Simulation summary

| Compound | Symmetry | System | Method | Remark | Result |
|---|---|---|---|---|---|
| clean GaAs(110) | - | band of the symmetric C-H stretch of CH3 bonded to N (2 modes per cell) at the reacting site after the step SiMe3(NMe2) → SiMe3* + NMe2*, in-plane cell area of 1.4 nm² | PBEsol | not checked against measurements; the product may have lower forms | per-cell infrared absorption intensity for light polarized normal to the surface 18 km/mol |
| HBr adsorbed on bare GaSb(110) | - | coverage 0.63 per nm², intact | HSE06-D3//r2SCAN+rVV10 | the same calculation in r2SCAN+rVV10 missed its lab check; at best metastable, as a reacted form is lower in r2SCAN+rVV10 | ΔE_ads (negative means binding) -0.44 eV |
| short-circuited RuAl(110)/Hf₀.₅Zr₀.₅O₂(001)/RuAl(110) capacitor with a ferroelectric Pca2_1 film | - | 8 cation planes thick, ordered alloy, CsCl-type RuAl strained to fit the film, abrupt single-domain model, polarization counted from cubic fluorite, with 1/2 O removed and 1/2 N added for each outermost cation at its top interface, polarized away from the top interface | LDA on r2SCAN+rVV10 geometries | not checked against measurements; includes any change in the interface's reconstruction | energy change from the stoichiometric interface (relative to O2 and N2 at 0 K, uncorrected) 2.42 eV per O replaced |
| the aqueous cleavage of the Si-O bond of SiF3-OSi(OH)3 (a cluster model of SiO2) by HF2⁻ | - | 2 further explicit waters, etchant at 1 mol/L, associative path | ωB97M-V/SMD//B3LYP-D4 | this method missed its lab check; the change with temperature is unreliable | Gibbs energy of activation at 80 °C taken as the largest increase from the reactants or any preceding minimum 26.5 kJ/mol; log10 k (Eyring, per bond, k in s⁻¹, 80 °C, 1 M etchant) 8.9 |
| alpha-Al₂O₃ | - | C–Ge defect pair (C_O–Ge_Al), charge 0, spin 1/2, about C1 symmetry, nucleus: O with 1 Ge at 1.89 Å and 3 Al at 1.89 to 1.97 Å, 2.92 Å from the atom with the most spin | r2SCAN on HSE06 geometries | - | ¹⁷O NQCC -3.46 MHz; net spin within the atom's Voronoi cell 0.017 electrons |
| zinc-blende ZnS(110) with one H₂S per top-layer Zn, one third dissociated to SH + H | - | surface S atom (bonded to H and Zn; accepting an H bond from N, donating an H bond to S; 0.3 Å above the adsorbate-free surface's top heavy atom) beside reacted HNMe2 (turned into C2H8N (with H from the slab, with no bond to the surface)), surface concentration Γ = 0.82 nm⁻² | HSE06 ΔSCF on r2SCAN+rVV10 geometries | its lab check passed, but had no case like this; the surface is metastable, as it has a lower form; other products may be lower | EB(S 2p3/2) (adsorbate-free surface E_vac = 0, calibrated to one experimental line) 166.57 eV; S 2p3/2 binding energy shift relative to the substrate peak 0.21 eV |
| W_Ga near the a-Al₂O₃/a-InGaZnO₄ interface | - | 0.6 Å into the amorphous InGaZnO4 from interface 2, at a site bonded to 5 O, Fermi level at the VBM of amorphous InGaZnO4, against bcc W and α-Ga | r2SCAN | one site in one model; not converged with the cell's size; an unsure charge correction; not checked against measurements | defect formation energy E_f for q = +3 -5.56 eV |
| chlorine-terminated m-HfO₂(1̄11) with a Cl surface density of 9.2 nm⁻² | - | reaction Hf* + 4 Cl* + 4 iPrOH(g) → Hf vacancy + Hf(OiPr)4(g) + 4 HCl(g) at a top Hf atom (originally bonded to 4 O and 3 Cl), surface area of 1.31 nm² per cell | rev-vdW-DF2//r2SCAN+rVV10 | r2SCAN+rVV10 missed its lab check on which materials etch; includes the strain of a crowded layer; may include a rearrangement of the surface | overall reaction energy, normalised to the number of atoms removed 1.62 eV |
| amorphous Ga-Zn-O with Ga:Zn = 1:5 | - | O atom (bonded to 4 Zn; 3.81 Å from the defect) at an O vacancy (charge +2; the missing O was bonded to 1 Ga and 3 Zn; nearest metals Zn at 1.8 Å, Zn at 2.1 Å, Zn at 2.3 Å, Ga at 2.5 Å and Zn at 3.2 Å) | LAK on r2SCAN geometries | such values missed their lab check; a learned potential made the glass | C_Q(¹⁷O) 3.04 MHz |
| cubic Ni | Fm3̄m | tensile loading in the [211] direction, uniaxial stress state | RPBE | the same calculation in PBEsol missed its lab check; in PBEsol an instability sets in before the peak | ideal tensile strength (first maximum of the true stress) 21.4 GPa |
| N₂H₄(ads) → 2 NH₂(ads) on Ir(111) with 7.8 preadsorbed Cl atoms per nm² | - | surface cell area 1.03 nm² | optB88-vdW//rev-vdW-DF2 | the same calculation in rev-vdW-DF2 missed its lab check on clean surfaces' barriers; the layer rearranges into a higher form than its reference, and a lower one may exist; the search may have missed a lower arrangement of the layer; the saddle is mainly another motion than the bond's breaking | activation energy from the adsorbed reactant 1.07 eV; activation energy of the reverse reaction from the separately adsorbed products 0.72 eV |
| polar orthorhombic (Pca21) ZrO2 with Sc on 12.5% of the cation sites and Mo on 6.25% of the cation sites | - | stress-free, one quasi-random Zr26Sc4Mo2O64 cell, single domain, axis 1 the long one and 3 along the polarization as counted from fluorite | r2SCAN+rVV10 | not checked against measurements | e33 -2.00 C/m2; e31 -2.50 C/m2; e32 -2.24 C/m2; e15 -0.42 C/m2; e24 0.67 C/m2 |
| amorphous Ga-Zn-O with Ga:Zn = 2:1 | - | H atom (neighbours Ga at 1.67 Å (which has 3 O), Ga at 1.73 Å (3 O); nearest O at 2.53 and 2.65 Å; H at 2.05 Å) at an O vacancy holding two H (charge 0; as two H on metals; the missing O was bonded to 3 Ga; nearest metals Ga at 1.8 Å, Ga at 2.1 Å, Ga at 2.2 Å, Zn at 3.4 Å and Ga at 3.5 Å) | LAK on r2SCAN geometries | such values missed their lab check, which had only other elements; a learned potential made the glass | NQCC C_Q for ²H 0.097 MHz; asymmetry ηQ of the quadrupole coupling tensor 0.04 |
| bare (110) face of GaP | - | reaction AsH2C(CH3)3(g) → AsHC(CH3)3* + H* (dissociative adsorption; AsHC(CH3)3 goes to the Ga atom and H to the P atom) at two bonded surface atoms (bare Ga and bare P), in-plane supercell area of 1.25 nm² | r2SCAN+rVV10 | - | final length of the As-Ga bond formed in the reaction 2.45 angstrom; final length of the H-P bond formed in the reaction 1.42 angstrom |
| trigonal Nb₂N | P3̄1m | Y diffusing by the vacancy mechanism, Nb-site substitutional–vacancy pair, vacancy also on the Nb site | optB86b-vdW on r2SCAN geometries | not checked against measurements | vacancy–solute binding energy, positive for attraction 0.14 eV |
| BP (F-43m) with C on 3.12% of the P sites (1.3×10²¹ cm⁻³) | - | periodic array of neutral dopants, at the undoped r2SCAN lattice, no spin-orbit coupling | LAK on r2SCAN geometries | not checked against measurements | band velocity at EF normalised to the undoped value after correction for band folding by the dopant array 0.99; retained spectral weight (unfolded band, Fermi surface) 98 %; C character of the band at the Fermi surface 2.4 %; band weight on replaced host atom (undoped, at FS) 1.8 % |
| Si₃N₄ on polar GaN surfaces | - | N vacancy (charge +3; 3.3 Å into the GaN from the interface at the N face (000-1) of GaN; nearest its centre are Ga at 2.4 Å, Ga at 2.4 Å and Ga at 2.4 Å) in a stack | PBEsol on HSE06 geometries | atoms' shifts narrowly missed their lab check; one small model of the interface | initial-state contribution to the defect-induced Ga 2p binding-energy shift ΔEB of an individual atom 2.4 Å from the defect center (algebraically lower of 2 distinct shifts at that distance) 1.82 eV; initial-state contribution to the defect-induced Ga 2p binding-energy shift ΔEB, averaged over 2 atoms 2.4 Å from the defect center (algebraically higher of 2 distinct shifts at that distance) 1.96 eV; defect-induced initial-state Ga 2p CLS of a single atom at 2.6 Å from the centre of the defect 1.68 eV; defect-induced initial-state N 1s CLS of a single atom at 2.7 Å from the centre of the defect 1.70 eV; defect-induced initial-state N 1s CLS of a single atom at 3.1 Å from the centre of the defect 1.37 eV; average initial-state N 1s BE shift due to the defect for 4 atoms 3.2 Å from its center 1.33 eV |
| amorphous phase of In-Ga-Zn-O with 2:3:1 cation stoichiometry | - | O atom (bonded to 3 Ga; 2.85 Å from the defect) at an O vacancy (charge +2; the missing O was bonded to 2 In and 2 Ga; nearest metals Ga at 2.1 Å, In at 2.3 Å, Ga at 2.4 Å, In at 2.7 Å and Ga at 3.3 Å) | HSE06 on r2SCAN geometries | such values missed their lab check; a learned potential made the glass | C_Q(¹⁷O) 6.35 MHz |
| cubic zinc-blende AlN with 16.7% of the cations substituted by In and 16.7% by La | - | fully relaxed, single Al₃₂In₈La₈N₄₈ SQS | r2SCAN+rVV10 | - | effective coordination of Al atoms 3.9; average bond length lav of Al 1.917 angstrom; effective coordination of La atoms 4.0; average bond length lav of La 2.351 angstrom; effective coordination of In atoms 4.0; average bond length lav of In 2.153 angstrom |
| ZnF2(110) | - | ligand transfer F* + Zn(CH3)2 → CH3* + ZnF(CH3), which hands CH3 to a top Zn atom (originally bonded to 5 F), 1.65 nm² cell | RPBE//r2SCAN+rVV10 | not checked against measurements | initial-state adsorption energy E_ads (negative values indicate binding) 0.12 eV; E_rxn, isolated reactants to isolated products 1.04 eV; reaction energy to the adsorbed products, referenced to the separated reactants, excluding desorption 0.31 eV; desorption energy (E_des) of the gas-phase product 0.72 eV; ΔEr between separated reactants and separated products, surface in its lowest-lying structure found 0.28 eV |
| the reaction SiH3N(CH3)2* → SiH2N(CH3)2* + H* on Si-terminated tetragonal MoSi2(112) precovered with 8.1 CO per nm² | - | 1.24 nm² cell | rev-vdW-DF2 | this method missed its lab check on clean surfaces' barriers; the layer has a lower arrangement that the search missed; the surface itself rearranges; counts from the reactant's rearranged layer; the top may be too high, as its layer is in a higher form than the reactant's; may include a further rebuilding of the surface; only an estimate, as no saddle converged | ETS − E(gas-phase reactant) 0.67 eV |
| reaction Si2H6* → 2 SiH3* on Ni/Si-terminated NiSi(111) precovered with 1.9 (EtCp) per nm² | - | in-plane cell area 1.54 nm² | harmonic transition-state theory on r2SCAN+rVV10//rev-vdW-DF2 | the same calculation in rev-vdW-DF2 missed its lab check on clean surfaces' barriers; the barrier may be far too high, as the top wasn't joined to the reactant; any barrier to entering the layer is left out; no saddle, as the path falls straight to the products | log10 of the reactive sticking probability at 300 °C, assuming no blocking by the layer -2.5 |
| trigonal Te | P3₁21 | Ar in an interstitial position (Arᵢ), each chemical potential set to the energy per atom of the pure element | r2SCAN+rVV10 with HSE06 band edges | an unsure finite-size correction; a lower state may be missing; not converged with the cell's size; not checked against measurements | ΔHf (EF = E_VBM + Eg/2) 2.45 eV; defect charge state q (EF at midgap) 0.00 e |
| Si–O bond cleavage by aqueous F⁻ in the low-k organosilicate cluster model Si(CH₃)(OH)₂-OSiH₃ | - | 1 M etchant, 6 more waters treated explicitly, associative channel | PBE0-D3(BJ)/SMD//B3LYP-D4 | this method missed its lab check | Gibbs energy of activation at 25 °C taken as the largest increase from the reactants or any preceding minimum 60.9 kJ/mol; log10 k (Eyring, per bond, k in s⁻¹, 25 °C, 1 M etchant) 2.1 |
| short-circuited HfN(111)/wz-Al₀.₇₅Y₀.₂₅N(0001)/HfN(111) heterostructure with each electrode terminated by its N plane | - | single-domain film of 8 cation layers, zigzag-chain ordering of the minority cation, abrupt interfaces, rocksalt HfN coherently strained to the film | PBEsol on r2SCAN+rVV10 geometries | the same calculation in r2SCAN+rVV10 missed its lab check; an electrode reconstructed; includes any change in the interface's bonding | ΔΦB for electrons (P away from electrode − P toward electrode) 0.72 eV |
| otherwise clean Si(001)-(2×1) with all first-layer atoms being Ge | - | reaction SiH2CH3* → SiH(CH3)* + H* (decomposition of an adsorbed fragment; the group's H moves to a surface Ge atom that is three or more bonds from its site, and its Si atom bonds to a surface Ge atom that is two bonds from its site) at the two atoms of one dimer (Ge-SiH2CH3 and Ge-H), A = 2.36 nm² per surface cell | transition-state theory on RPBE//r2SCAN+rVV10 | r2SCAN+rVV10 missed its lab check on barriers; a state with two lone dangling bonds may have a lower, spin-polarized form; the reference surface relaxed to a lower form; the saddle may be that of another motion | lg(k/s⁻¹) at 400 °C 1.8; lg(k/s⁻¹) at 600 °C 4.3 |
| alpha-quartz GeO₂ | - | N substituting for O (N_O), net spin moment: 1 μB for charge 0, 0 μB for charge -1 | HISS + one-dimensional multiphonon theory with HSE06 coupling | other routes probably dominate; such values missed their lab check badly, and real capture can be far faster | σn (direct multiphonon, 300 K, q = 0) 5.4e-21 cm² |
| perovskite CaTiO3 with 1 In for Ti and 1 Ta for Ti in 8 formula units | - | lowest arrangement found, stress-free, space group P1, pseudocubic axes a ≤ b ≤ c, single domain at 0 K and fixed strain | PBEsol | the same calculation in r2SCAN+rVV10 missed its lab check; the cell is polar, so this may be a frozen ferroelectric's response; r2SCAN+rVV10 overestimates undoped CaTiO3's permittivity | lowest principal static dielectric constant 80.5; intermediate principal static dielectric constant 92.0; maximum principal static relative permittivity 180 |
| cubic Sc₂O₃ | - | Ge in an interstitial position (Geᵢ), ground-state configuration along the migration path | PBEsol | not checked against measurements | P_min (q = 0), lowest principal value of the elastic dipole tensor Pij (P > 0 for expansion) 15.3 eV; middle principal value of the elastic dipole tensor Pij at q = 0 (positive = expands the crystal) 15.3 eV; elastic dipole tensor, max. principal value (q = 0, > 0 for expansion) 20.4 eV |
| the reaction Mo((CH3)3CN)2(NH3)* → Mo((CH3)3CN)2(NH2)* + H* on Mo/N-terminated β-Mo2N(001) | - | - | harmonic transition-state theory on optB88-vdW//rev-vdW-DF2 | the same calculation in rev-vdW-DF2 missed its lab check on barriers; the program warned about an electronic state | base-10 logarithm of the forward reaction rate constant in s⁻¹ at 200 °C 3.0; base-10 logarithm of the forward reaction rate constant in s⁻¹ at 300 °C 4.5; base-10 logarithm of the forward reaction rate constant in s⁻¹ at 400 °C 5.6; log₁₀(k_−1/s⁻¹), reverse step, per site with θ = 1 for each reacting adsorbate, T = 300 °C -2.0 |
| one Br atom on free-standing monolayer h-BN with a six-atom hole (one ring) whose 6 rim atoms each carry one H | - | - | transition-state theory on HSE06-D3(BJ) on r2SCAN+rVV10 geometries | not checked against measurements; the atom probably desorbs more easily than it passes; rough, by a factor of ten or more; no tunnelling | base-10 logarithm of the through-sheet barrier-crossing rate in s⁻¹ (from the landing position, 25 °C) -15.1; base-10 logarithm of the through-sheet barrier-crossing rate in s⁻¹ (from the landing position, 400 °C) -0.4 |
| reaction Rh(CH2CHCH2)(CO)2* → Rh(CH2CHCH2)(CO)* + CO* on Si-terminated MnP-type RhSi(011) (axes b < a < c) precovered with 12.6 H per nm² | - | in-plane cell area 1.58 nm² | harmonic transition-state theory on rev-vdW-DF2 | this method missed its lab check on clean surfaces' barriers; the layer rearranges into a higher form than its reference, and a lower one may exist; the surface itself rearranges; no saddle was found on the path; may be too fast, as any rise to the separated fragments isn't counted | base-10 logarithm of the forward reaction rate constant in s⁻¹ at 200 °C 1.5; base-10 logarithm of the forward reaction rate constant in s⁻¹ at 300 °C 3.7; base-10 logarithm of the forward reaction rate constant in s⁻¹ at 400 °C 5.2 |